Simulation summary

1. trigonal BaO6PW in P312, #149: WC theoretical energy gap 0.00 eV